Calculated properties

Hf diffusion along the (10-11)[1-210] symmetric tilt grain boundary in hcp Ru by RPBE (remark: the same calculation in r2SCAN missed its lab check) -> segregation energy, E_seg, with respect to the most stable bulk site in Ru (negative for attraction) -0.50 eV
OH-terminated α-cristobalite SiO2(101) with 4.9 single Si-OH groups per nm², band of the Si-O stretch of OH bonded to Si (mixed with the bend of OH bonded to Si; motion of the slab's own bonds; one mode per cell) at the reacting site before the step O-Hf(OMe)3* → O-HfH(OMe)2* + H2C=O (earlier: Hf(OMe)4 monomer binds at O-H and loses OMe as MeOH), 1.6 nm² cell by PBEsol (remark: such values missed their lab check in r2SCAN+rVV10) -> harmonic vibrational frequency 989 cm-1
non-crystalline LaAlO3, one N2 molecule, at one cell's lowest site, centred 1.9 Å from the nearest atom of the undisturbed glass, closest contact N to O 2.63 Å by r2SCAN+rVV10 (remark: not checked against measurements; a learned potential made the glass; bonds of the glass change) -> binding energy of the dissolved species in the host (free gas as zero, negative if bound) 0.60 eV, change in zero-point energy on dissolution 0.06 eV
diamond cubic Si (space group Fd-3m), Ag on Si's site, charge +1, spin 1, about Cs symmetry, nucleus: Si with 4 Si at 2.35 to 2.36 Å, 3.75 Å from the atom with the most spin, mean of 2 alike by DD-PBE0 on HSE06 geometries (remark: the ground state is unsure; the isotropic part lacks core polarization) -> ²⁹Si a_iso -8.95 MHz, A_dip(²⁹Si) (A∥ = A_iso + 2A_dip) -2.42 MHz
amorphous ternary oxide containing gallium and zinc in a mole ratio of 1 to 2, O atom (bonded to 1 Ga and 3 Zn; 3.29 Å from the defect) at interstitial H (charge +1; as a hydroxyl; nearest metals Zn at 2.5 Å, Zn at 2.5 Å, Zn at 2.5 Å, Zn at 2.8 Å and Zn at 2.8 Å) by r²SCAN (remark: not checked against measurements; a learned potential made the glass; without the cell's charged background, about 0.2 eV higher per unit of positive charge; with the core hole its sign may differ) -> initial-state O 1s core-level shift (CLS) from the mean O binding energy in the defect-free film 0.45 eV, initial-state O 1s core-level binding energy shift relative to the same atom in the defect-free structure -0.09 eV
baddeleyite-type hafnium oxide, C(O)-Ta(Hf) associate, charge +2, spin 1/2, on the O site with 3 Hf at a mean 2.08 Å, about C1 symmetry, nucleus: C with 1 O at 1.44 Å, 1 Ta at 2.05 Å and 1 Hf at 2.28 Å, part of the defect and with the most spin by HSE06 -> principal ¹³C hyperfine coupling constant of smallest magnitude 18.0 MHz, ¹³C hyperfine principal value A_2 (intermediate in magnitude) 25.9 MHz, principal ¹³C hyperfine coupling constant of largest magnitude 209 MHz, core contribution to A_iso(¹³C) -71.7 MHz
a bilayer of ZrSSe (S-Zr-Se from the bottom) on ZrSSe (Se-Zr-S from the bottom) midway between AcB CaB and AcB AbC stacking, sites lettered from the bottom, anions in capitals by rev-vdW-DF2 (remark: not checked against measurements; sensitive to the choice of valence shells) -> energy relative to AcB CaB stacking 11.95 meV per unit cell, vertical distance between the nearest atomic planes of adjacent layers 3.072 angstrom
a-In–Ga–Zn–O with cation ratio In:Ga:Zn = 2:1:3, In atom (bonded to 6 O; 3.73 Å from the defect) at interstitial H (charge -1; as H on metal; nearest metals Zn at 1.9 Å, In at 1.9 Å, Zn at 2.1 Å, Zn at 2.2 Å and In at 3.4 Å) by HSE06 on r2SCAN geometries (remark: such values missed their lab check, which had only other elements; a learned potential made the glass; usually not the lowest form at this charge; includes a lasting rearrangement of the glass) -> C_Q(¹¹⁵In) 226 MHz
Ru atom occupying an W site in amorphous WN, mean over sites by RPBE on r2SCAN geometries (remark: not checked against measurements; a learned potential made the glass; sites were chosen for an easy hop of the host's atom) -> binding energy to a neighboring W vacancy (positive = attractive) -0.26 eV, ΔQ relative to W self-diffusion (ΔE_m − E_b, vacancy mechanism, E_b > 0 for attraction) -0.13 eV
the reaction CH2C* → CH2* + C* on Al-terminated NiAl(100) by harmonic transition-state theory on r2SCAN+rVV10//rev-vdW-DF2 (remark: the same calculation in rev-vdW-DF2 missed its lab check on barriers) -> log10 k_f(200 °C) in s⁻¹ -2.6, log10 k_f(300 °C) in s⁻¹ 0.1, log10 k_f(400 °C) in s⁻¹ 2.1, log10 of the reverse rate coefficient in s⁻¹ per surface site at 300 °C, for unit coverages of the reacting species -8.1
water-induced Ga–As bond scission in aqueous Ga(OH)2(H2O)-AsH2 (a molecular model of GaAs), 3 further explicit waters, in pure water, hydrolysis by DLPNO-CCSD(T)/CBS//B3LYP-D4 plus ωB97M-V/SMD solvation (remark: this method missed its lab check; includes the metal's uptake of water; the metal may hold too few waters) -> Gibbs free energy of association of the separated reactants into the reactant complex at 25 °C 4.7 kJ/mol, Gibbs free energy of the product complex relative to the separated reactants at 25 °C 12.7 kJ/mol
aqueous oxidation of the Ge-Ge bond of GeH3-GeH3 (a cluster model of germanium) by H2O2 with HCl, 3 further explicit waters, etchant at 1 mol/L, its parts already together, one-step oxidation by ωB97M-V/SMD//B3LYP-D4 (remark: this method missed its lab check; probably too high, as this functional overestimates saddles with a long O-O bond) -> electronic energy of the transition state relative to the separated reactants (2 Ge-O bonds form, Ge-Ge breaks, O-O breaks and H transfer) 109.5 kJ/mol
a-Al2O3 on a-SiO2, Si atom (bonded to 4 O at 1.59 to 1.83 Å; 2.3 Å from the defect's centre; 2.2 Å into the amorphous SiO2 from the interface) at an O vacancy (charge +2; 3.1 Å into the amorphous SiO2 from the interface) in a stack by PBEsol ΔSCF on HSE06 geometries (remark: atoms' shifts narrowly missed their lab check; one small model of the interface; atoms move off their sites; the frozen core made Si's shifts 12% too large in test molecules; not converged with the cell's size) -> Si 2p core-level shift (CLS) referenced to the same atom in the defect-free cell 1.71 eV, Si 2p binding-energy shift excluding final-state screening, vs. the same atom with no defect 1.75 eV
gaseous Te(NH2)(NEt2), name: amido(diethylamido)tellurium by binary-encounter-Bethe (BEB) theory on G0W0 levels//ωB97X-D3(BJ) (remark: not checked against measurements) -> total electron ionization cross section at 50 eV 22.1 Å², total electron ionization cross section at 70 eV 22.8 Å², total electron ionization cross section at 100 eV 21.8 Å², total electron ionization cross section at 200 eV 16.9 Å², total electron ionization cross section at 500 eV 9.73 Å², total electron ionization cross section at 1000 eV 5.85 Å²
a-In–Ga–Zn–O with cation ratio In:Ga:Zn = 3:1:2, O atom (neighbours Ga at 1.93 Å (which has 4 O), In at 2.23 Å (5 O), In at 2.24 Å (6 O), In at 2.31 Å (5 O)), defect-free, quenched sample 5, 1 eV broadening, energy scale calibrated to ZnO's measured peak by r2SCAN with half a core hole (remark: such values missed their lab check; a learned potential made the glass) -> E_onset (O K-edge, σ = 0.25 Mb) 531.91 eV, center of mass of the O K-edge XAS spectrum between 528 and 548 eV 538.41 eV, energy position of peak 1 of 3 in the O K-edge X-ray absorption near-edge structure 533.6 eV, position of the 2nd of 3 oxygen K-edge absorption peaks 535.2 eV, O K-edge XANES peak position (peak 3 of 3) 538.6 eV
surface reaction Ir(acac)(CO)2* -> Ir(CO)2* + acac* on the (211) surface of Ir precovered with 7.7 CO per nm², 1.82 nm² cell, acac: acetylacetonate by harmonic transition-state theory on RPBE//rev-vdW-DF2 (remark: an adsorbed state may be short-lived; it may split as it lands; may be too fast, as any rise to the separated fragments isn't counted; the reactant is unbound in this method, so this means little) -> log10 k_f(200 °C) in s⁻¹ 11.4, log10 k_f(300 °C) in s⁻¹ 11.8, log10 k_f(400 °C) in s⁻¹ 12.1
F at the Σ11 (113)[1-10] symmetric tilt grain boundary in fcc Al, substituting for Al, 7.56 solute atoms per nm² by r²SCAN (remark: the solute changed the boundary's structure) -> minimum F-Al internuclear distance 1.81 angstrom, Δδ_n (normal expansion, relative to clean GB) -0.09 angstrom
Rh_i in amorphous ZrSiO4, Fermi level at mid-gap by r²SCAN (remark: not checked against measurements; a learned potential made the glass) -> most stable charge state 1 e
monoclinic gallium oxide, C(O)-V(O) associate, on the O site with 4 Ga neighbours at a mean 2.01 Å and the O site with 3 Ga neighbours at a mean 1.87 Å, net spin 1 μB at charge -1 and 0 μB at charge -2, in a metastable form at charge -1 by r²SCAN (remark: one charge is never the lowest (negative U); the carrier changes its orbital on the way; such barriers missed their lab check, and real ones can be far lower) -> classical electron-capture energy barrier from the crossing of the configuration-coordinate curves, initial charge -1 0.03 eV, activation barrier for capture of an electron at charge -1, Marcus model 0.03 eV
clean MgO(100), Al atom (in C2H6Al; bonded to 2 C, and to 2 O and 2 Mg of the surface) of the adsorbed product of the step AlMe3 → AlMe2* + Me*, coverage 0.71 per nm² by r2SCAN on r2SCAN+rVV10 geometries (remark: the product may have lower forms) -> ground-state partial charge on Al from Bader analysis 2.33 e, Bader charge on Al in the core-hole state, including the charge of the hole 2.45 e, number of electrons gained by the adsorbate on core-hole formation from Bader analysis, which overestimates the charge transfer 0.32
4H-SiC(11-20) with an overlayer of SiO2, Si atom (bonded to 2 O at 1.65 to 1.66 Å, 1 C at 1.89 Å and 1 Si at 2.33 Å; 1.6 Å from the defect's centre; 0.7 Å into the amorphous SiO2 from the interface) at an O vacancy (charge 0; 2.0 Å into the amorphous SiO2 from the interface) in a stack by PBEsol ΔSCF on HSE06 geometries (remark: atoms' shifts narrowly missed their lab check; one small model of the interface; the frozen core made Si's shifts 12% too large in test molecules) -> Si 2p core-level shift (CLS) referenced to the same atom in the defect-free cell -0.73 eV, Si 2p binding-energy shift excluding final-state screening, vs. the same atom with no defect -0.30 eV, Si 2p ΔBE, final-state part (with defect minus without, same atom) -0.43 eV
4H-silicon carbide, Be(Si)-O(C) associate, 4H polytype, charge 0, on the C site with 4 Si at 1.88 to 1.90 Å and the Si site with 4 C at 1.88 to 1.89 Å, atom: O with 3 Si at 1.86 Å, part of the defect by PBEsol ΔSCF on r2SCAN geometries (remark: such values missed their lab check) -> O 1s core-level shift with respect to O_C in the +2 charge state -0.98 eV
a-In–Ga–Zn–O with cation ratio In:Ga:Zn = 3:1:1, O atom (bonded to 1 In, 2 Ga and 1 Zn at 1.90 to 2.31 Å), defect-free, quenched sample 6 by LAK on r2SCAN geometries (remark: such values missed their lab check; a learned potential made the glass) -> NQCC C_Q for ¹⁷O 3.20 MHz
Sb substituting for Si at the coincidence interface of tetragonal MoSi2(110) with N-terminated WC-type TaN(0001), one solute atom per 0.71 nm², matched at 4:9 surface cells, rotated by 0.1°, TaN strained by 2.8% and 2.5% by RPBE (remark: the same calculation in r2SCAN missed its lab check; an idealized interface, with no sites tried inside the TaN; the fracture surfaces are metastable) -> free-surface minus interface segregation energy per solute atom (Rice-Wang, negative = embrittling), with the solute on the TaN fracture surface -1.05 eV
Zn(C2H5)2 adsorbed on the clean (100) surface of NiO, coverage 0.73 per nm², intact by RPBE-D3//r2SCAN+rVV10 (remark: not checked against measurements; no Hubbard U) -> adsorbate binding energy E_b (more negative = stronger binding) -1.11 eV
polar Pca2₁ HfO2 with cation-site fractions of 12.5% Sc and 6.25% Mo, stress-free, one quasi-random Hf26Sc4Mo2O64 cell, single domain, axis 1 the long one and 3 along the polarization as counted from fluorite by LDA (remark: not checked against measurements) -> second-order elastic constant C11 374 GPa, second-order elastic constant C22 383 GPa, second-order elastic constant C33 383 GPa, second-order elastic constant C23 127 GPa, second-order elastic constant C13 112 GPa, second-order elastic constant C12 143 GPa
PZT 50/50 (space group R3m), Pd(Ti) center by r²SCAN (remark: the spin is unsure) -> number of unpaired electrons (q = 0) 0.0, number of unpaired electrons (q = -1) 1, number of unpaired electrons (q = -2) 2, number of unpaired electrons (q = -4) 0.0, μ_Pd in the PAW sphere at defect charge state q = -1 0.63 μB, μ_Pd in the PAW sphere at defect charge state q = -2 1.36 μB
freestanding Hf0.5Zr0.5O2 membrane with (100) faces and 8 cation layers, derived from the tetragonal P42/nmc polymorph, indexed on a 3.6 × 3.6 × 5.2 Å cell, Hf and Zr in alternate planes, with 3 HF taken up on each face per 37 Å² cell by r2SCAN+rVV10 (remark: not checked against measurements; it may have no barrier to the lower form; sensitive to the arrangement of H; only metastable) -> ⟨d_bond⟩ in cation layer 7 from the higher-E_vac face 2.125 angstrom, ⟨d_bond⟩ in cation layer 8 from the higher-E_vac face 2.089 angstrom
hydroxylated wurtzite ZnO(0001) (5.6 bridging OH/nm²), surface O atom (bonded to H and Zn, and to Ga of the adsorbate; 0.6 Å above the adsorbate-free surface's top heavy atom) beside the adsorbed product of the step O-H* + GaCl3 → O-GaCl2* + HCl, coverage 0.92 per nm² by r2SCAN ΔSCF on r2SCAN+rVV10 geometries (remark: its lab check passed, but had no case like this; the slab has an unscreened polarization field; the slab's own field lowers the top's lines by roughly 0.2 eV against the substrate's; the product may have lower forms) -> O 1s core-level binding energy (CLBE, from the surface's pre-adsorption vacuum level, aligned to one measured peak) 535.52 eV, O 1s binding energy shift relative to the substrate peak 2.25 eV, initial-state O 1s chemical shift referenced to the substrate signal 0.99 eV
zinc-blende cadmium telluride, Ba(Cd) center by r2SCAN+rVV10 with HSE06 band edges + a polaron self-interaction correction (remark: spin-orbit coupling matters here, and is left out; may be too deep) -> (0/+) donor level above the valence band 0.12 eV, (0/+) donor level below the conduction band 1.45 eV
aluminum on the indium site near the interface of a-HfO2 on a-In3GaZn2O8, 0.6 Å into the amorphous In3GaZn2O8 from interface 2, at a site bonded to 6 O, Fermi level at the VBM of amorphous In3GaZn2O8, against fcc Al and tetragonal In by HISS (remark: one site in one model; a hybrid's energy for a metal is a doubtful reference; not checked against measurements) -> E_form(q = 0) -3.38 eV
near-surface diffusion of H deeper into Co/Si-terminated CoSi2(110), the most weakly bound atom of an adsorbed layer of 9.9 H atoms/nm² (8 per cell), with the others left on the surface, from its most stable site up to 2.15 Å deep to that 2.15 to 4.3 Å deep, no tunneling by rev-vdW-DF2 + harmonic transition-state theory (remark: not checked against measurements) -> log10 k (k in s⁻¹) at 200 °C 10.0, log10 k (k in s⁻¹) at 300 °C 10.6, log10 k (k in s⁻¹) at 400 °C 10.9